Simulation summary

1. ruthenium aluminum phosphide (Ru2AlP) (space group P4/mmm, no. 123): r2SCAN meta-GGA zz component of the Ru electric-field-gradient tensor in its principal axis system 0.58 ×10²¹ V/m², Ru-site field-gradient asymmetry parameter 0.00, magnitude of the Ru quadrupole coupling constant 6.40 MHz, max. NQR freq. (Ru) 1.92 MHz, zz component of the Al electric-field-gradient tensor in its principal axis system 0.66 ×10²¹ V/m², Al-site field-gradient asymmetry parameter 0.00
2. Y2ZrPd5Al2 (space group P4/mbm): r2SCAN meta-GGA zz component of the Al electric-field-gradient tensor in its principal axis system -0.42 ×10²¹ V/m², Al-site field-gradient asymmetry parameter 0.63, magnitude of the Al quadrupole coupling constant 1.49 MHz, max. NQR freq. (Al) 0.419 MHz
3. intermetallic Y2Pt3AuSn4 (space group P-4m2, no. 115): r2SCAN meta-GGA zz component of the Y electric-field-gradient tensor in its principal axis system 2.66 ×10²¹ V/m², Y-site field-gradient asymmetry parameter 0.31
4. CaLaCu2Si2 (space group P-3m1): r2SCAN meta-GGA zz component of the Ca electric-field-gradient tensor in its principal axis system -1.06 ×10²¹ V/m², Ca-site field-gradient asymmetry parameter 0.00, magnitude of the Ca quadrupole coupling constant 1.05 MHz, max. NQR freq. (Ca) 0.225 MHz, zz component of the La electric-field-gradient tensor in its principal axis system -3.90 ×10²¹ V/m², La-site field-gradient asymmetry parameter 0.00
5. barium strontium neptunium sulfide (Ba2SrNpS6) (space group P21/c, no. 14): r²SCAN+rVV10 zz component of the Ba electric-field-gradient tensor in its principal axis system -5.10 ×10²¹ V/m², Ba-site field-gradient asymmetry parameter 0.31, magnitude of the Ba quadrupole coupling constant 29.1 MHz, max. NQR freq. (Ba) 14.8 MHz, zz component of the Sr electric-field-gradient tensor in its principal axis system 1.26 ×10²¹ V/m², Sr-site field-gradient asymmetry parameter 0.63
6. zirconium gallium tin nitride (Zr4GaSnN2) (space group P-6m2, no. 187): r2SCAN meta-GGA zz component of the Ga electric-field-gradient tensor in its principal axis system -16.0 ×10²¹ V/m², Ga-site field-gradient asymmetry parameter 0.00, magnitude of the Ga quadrupole coupling constant 66.0 MHz, max. NQR freq. (Ga) 33.0 MHz, zz component of the Sn electric-field-gradient tensor in its principal axis system -27.7 ×10²¹ V/m², Sn-site field-gradient asymmetry parameter 0.00
7. Nb3B2S (space group P63/mmc, no. 194): r2SCAN meta-GGA zz component of the B electric-field-gradient tensor in its principal axis system 0.35 ×10²¹ V/m², B-site field-gradient asymmetry parameter 0.00, magnitude of the B quadrupole coupling constant 0.347 MHz, max. NQR freq. (B) 0.174 MHz, zz component of the S electric-field-gradient tensor in its principal axis system 1.99 ×10²¹ V/m², S-site field-gradient asymmetry parameter 0.00
8. La2PdO5 (space group I4/m): r2SCAN meta-GGA zz component of the La electric-field-gradient tensor in its principal axis system -5.52 ×10²¹ V/m², La-site field-gradient asymmetry parameter 0.78, magnitude of the La quadrupole coupling constant 27.5 MHz, max. NQR freq. (La) 5.51 MHz
9. PbReO4Cl (space group Pmn21, no. 31): r2SCAN meta-GGA zz component of the Cl electric-field-gradient tensor in its principal axis system -3.67 ×10²¹ V/m², Cl-site field-gradient asymmetry parameter 0.96, magnitude of the Cl quadrupole coupling constant 7.26 MHz, max. NQR freq. (Cl) 4.15 MHz
10. scandium rhodium gallium germanide (Sc3Rh2Ga3Ge) (space group P-62m, no. 189): r2SCAN meta-GGA zz component of the Sc electric-field-gradient tensor in its principal axis system 2.61 ×10²¹ V/m², Sc-site field-gradient asymmetry parameter 0.15, magnitude of the Sc quadrupole coupling constant 13.9 MHz, max. NQR freq. (Sc) 2.97 MHz, zz component of the Rh electric-field-gradient tensor in its principal axis system 12.3 ×10²¹ V/m², Rh-site field-gradient asymmetry parameter 0.00
11. intermetallic Ca2Zn2Sn (space group Immm, no. 71): r2SCAN meta-GGA zz component of the Ca electric-field-gradient tensor in its principal axis system 1.37 ×10²¹ V/m², Ca-site field-gradient asymmetry parameter 0.58, magnitude of the Ca quadrupole coupling constant 1.35 MHz, max. NQR freq. (Ca) 0.278 MHz, zz component of the Zn electric-field-gradient tensor in its principal axis system 1.18 ×10²¹ V/m², Zn-site field-gradient asymmetry parameter 0.53
12. silver bismuth molybdenum oxide (AgBiMo2O8) (space group I-4m2, no. 119): r2SCAN meta-GGA zz component of the Ag electric-field-gradient tensor in its principal axis system 5.67 ×10²¹ V/m², Ag-site field-gradient asymmetry parameter 0.00, zz component of the Bi electric-field-gradient tensor in its principal axis system 9.27 ×10²¹ V/m², Bi-site field-gradient asymmetry parameter 0.00, magnitude of the Bi quadrupole coupling constant 94.6 MHz, max. NQR freq. (Bi) 15.8 MHz
13. Ca7Tl3N2 (space group Cmmm): r2SCAN meta-GGA zz component of the N electric-field-gradient tensor in its principal axis system -0.25 ×10²¹ V/m², N-site field-gradient asymmetry parameter 0.92, magnitude of the N quadrupole coupling constant 0.125 MHz, max. NQR freq. (N) 0.122 MHz
14. intermetallic La8Co3Zn2 (space group P2/m, no. 10): r2SCAN meta-GGA zz component of the Zn electric-field-gradient tensor in its principal axis system 3.33 ×10²¹ V/m², Zn-site field-gradient asymmetry parameter 0.94, magnitude of the Zn quadrupole coupling constant 9.83 MHz, max. NQR freq. (Zn) 2.63 MHz
15. TlAg2AlF6 (space group R-3): r2SCAN meta-GGA zz component of the Tl electric-field-gradient tensor in its principal axis system 4.79 ×10²¹ V/m², Tl-site field-gradient asymmetry parameter 0.00, zz component of the Ag electric-field-gradient tensor in its principal axis system 7.65 ×10²¹ V/m², Ag-site field-gradient asymmetry parameter 0.00, zz component of the Al electric-field-gradient tensor in its principal axis system 0.075 ×10²¹ V/m², Al-site field-gradient asymmetry parameter 0.00
16. Li2AgAsI6 (space group R3, no. 146): r²SCAN+rVV10 zz component of the Ag electric-field-gradient tensor in its principal axis system -0.194 ×10²¹ V/m², Ag-site field-gradient asymmetry parameter 0.00, zz component of the As electric-field-gradient tensor in its principal axis system 0.56 ×10²¹ V/m², As-site field-gradient asymmetry parameter 0.00, magnitude of the As quadrupole coupling constant 4.23 MHz, max. NQR freq. (As) 2.12 MHz